LDA on r²SCAN+rVV10 geometries predicts that WZ Al$_{0.75}$Sc$_{0.25}$N(0001) between Ti-terminated TiB$_{2}$(0001) plates with no voltage across them (8 cation layers, cation-ordered alloy with the minority species in zigzag chains, AlB$_{2}$-structured TiB$_{2}$ strained into lattice match with the film, sharp-interface monodomain model) (remark: not checked against measurements; the electrode is strained by up to 6.8%) has an out-of-plane electric field E$_{film}$ (negative if opposed to the polarization P) of 2.0 MV/cm.
PBEsol on r²SCAN+rVV10 geometries gives a shorted capacitor of wurtzite Al0.67Sc0.33N (0001) on Pt(111) and under Al(111) (8 cation planes thick, ordered alloy with zigzag chains of the rarer cation, fcc Pt and fcc Al strained to fit the film, abrupt single-domain model, polarized away from the top interface) (remark: not checked against measurements; an electrode reconstructed) an out-of-plane electric field E$_{film}$ (negative if opposed to the polarization P) of 6.3 MV/cm.